At the SOGGA level, neutral antisite palladium on the gold sublattice (Pd_Au) in Pd5Au2Cu in I4/mmm, #139 (32-atom cell, from the pure elements) (remark: doubtful: it includes the strain energy of another functional's geometry) shows an E_form of 0.37 eV.
At the PET-OMat-S (machine-learned potential) level, neutral antisite gallium on the tin sublattice (Ga_Sn) in MgGaSnN3 in Cc, #9 (36-atom cell, from the pure elements) shows an E_form of -0.14 eV.
At the MACE-MPA-0 (machine-learned potential) level, a neutral ruthenium monovacancy (V_Ru) (site 2 of 2) in Mo3RuIrPt in Amm2, #38 (36-atom cell, from the pure elements) shows an E_form of 2.47 eV.
According to MACE-MPA-0 (machine-learned potential), a neutral hydrogen interstitial defect (H_i) in Ir2Ga in P2/m, #10 (24-atom cell, Ga-rich) has an E_form of 0.50 eV.
According to DFT (r2SCAN), neutral antisite magnesium on the gallium sublattice (Mg_Ga) (site 1 of 2) in MgGa2Se2Te2 in P1, #1 (35-atom cell, from the pure elements) has an E_form of -0.11 eV.
According to DFT (PBEsol), a neutral platinum monovacancy (V_Pt) in La3Pt2NiIn3 in P31m, #157 (27-atom cell, from the pure elements) has an E_form of 2.26 eV.
At the PET-MAD-S 1.6 (machine-learned potential) level, a neutral palladium monovacancy (V_Pd) (site 3 of 3) in RhPd3Ge4 in Pm, #6 (32-atom cell, from the pure elements) shows an E_form of 1.92 eV.
According to r²SCAN+D3(BJ)-ATM, a neutral Rh-on-Pd antisite in RhPdZnGa in P4mm (32-atom cell, from the pure elements) has an E_form of -0.22 eV.
At the DFT (r2SCAN) level, neutral antisite hafnium on the niobium sublattice (Hf_Nb) in LaHfNbN3 in P21/m, #11 (24-atom cell, from the pure elements) shows an E_form of -0.75 eV.
According to DFT (r2SCAN), a neutral fluorine monovacancy (V_F) (next to 1 Ca, 8 F, 2 La and 1 Na) in NaCaLaF6 in P3, #143 (27-atom cell, from the pure elements) has an E_form of 6.83 eV.
According to MACE-MPA-0 (machine-learned potential), a neutral Al vacancy (site 3 of 3) in Mn2Al3Si2 in Cm (35-atom cell, from the pure elements) has an E_form of 1.07 eV.
According to PET-OMat-S (machine-learned potential), a neutral titanium monovacancy (V_Ti) (next to 3 As, 3 Ga and 2 Ti) in Ti10Ga3As3 in P-62m, #189 (48-atom cell, from the pure elements) has an E_form of 2.01 eV.
At the r²SCAN+D3(BJ)-ATM level, a neutral copper interstitial defect (Cu_i) in SrSnP2O8 in P-3, #147 (36-atom cell, from the pure elements) shows an E_form of 3.68 eV.
At the mBEEF level, neutral antisite zinc on the zirconium sublattice (Zn_Zr) in ordered Hf0.5Zr0.5Zn2 in F-43m, #216 (24-atom cell, from the pure elements) (remark: doubtful: it includes the strain energy of another functional's geometry) shows an E_form of 0.54 eV.
At the PET-OMat-S (machine-learned potential) level, a neutral indium monovacancy (V_In) (site 1 of 3) in ordered Sc0.5In0.5N in P4mm, #99 (48-atom cell, from the pure elements) shows an E_form of 3.69 eV.
According to r²SCAN+rVV10, neutral antisite magnesium on the manganese sublattice (Mg_Mn) (site 1 of 2) in MgMn2P2O8F2 in P1, #1 (30-atom cell, from the pure elements) (remark: doubtful: it includes the strain energy of another functional's geometry) has an E_form of -1.72 eV.
At the DFT (r2SCAN) level, neutral antisite gallium on the boron sublattice (Ga_B) (site 1 of 2) in GaBAs2 in Fmm2, #42 (32-atom cell, from the pure elements) shows an E_form of -0.63 eV.
At the PET-MAD-S 1.6 (machine-learned potential) level, a neutral tantalum monovacancy (V_Ta) in TaNbW2C3 in R3m, #160 (28-atom cell, from the pure elements) shows an E_form of 3.09 eV.
At the PBEsol+D3(BJ) level, a neutral Cu vacancy in BaSrCu2S2F2 in P4mm (32-atom cell, from the pure elements) (remark: doubtful: it includes the strain energy of another functional's geometry) shows an E_form of 0.39 eV.
At the DFT (r2SCAN) level, a neutral nitrogen monovacancy (V_N) in SrCaNI in P63mc, #186 (32-atom cell, from the pure elements) shows an E_form of 3.48 eV.
At the r²SCAN+rVV10 level, a neutral lead monovacancy (V_Pb) in Cs2AgPbCl6 in I4/m, #87 (40-atom cell, from the pure elements) (remark: doubtful) shows an E_form of 3.98 eV.
According to DFT (PBEsol), a neutral osmium monovacancy (v_Os) in VOs in Pm-3m, #221 (32-atom cell, Os-rich) has an E_form of 1.51 eV.
At the PET-MAD-S 1.6 (machine-learned potential) level, a neutral Nb vacancy in Hf2NbAl in P4/mmm (32-atom cell, from the pure elements) shows an E_form of 1.85 eV.
According to DFT-LDA, a neutral titanium monovacancy (V_Ti) (site 3 of 4) in Ti4GeSb7 in Pm, #6 (24-atom cell, from the pure elements) (remark: doubtful: it includes the strain energy of another functional's geometry) has an E_form of 2.14 eV.